gaseous Al(SH)2, name: bis(sulfanyl)aluminium by ωB97M-V//ωB97X-D3(BJ) → Al 3s contribution to the hole orbital after ionisation without geometry relaxation 38 %, S 3p contribution to the hole orbital after ionisation without geometry relaxation 28 %, Al 3p contribution to the hole orbital after ionisation without geometry relaxation 27 %, share of the vertical-ionization hole orbital not accounted for by the isolated atoms' occupied shells 7 %, rms radius of the orbital vacated by ionization without geometry relaxation 2.0 Å
gaseous AlMeI, name: iodo(methyl)aluminium by ωB97M-V//ωB97X-D3(BJ) → Al 3s contribution to the hole orbital after ionisation without geometry relaxation 33 %, Al 3p contribution to the hole orbital after ionisation without geometry relaxation 29 %, I 5p contribution to the hole orbital after ionisation without geometry relaxation 16 %, C 2p contribution to the hole orbital after ionisation without geometry relaxation 10 %, share of the vertical-ionization hole orbital not accounted for by the isolated atoms' occupied shells 7 %, rms radius of the orbital vacated by ionization without geometry relaxation 2.0 Å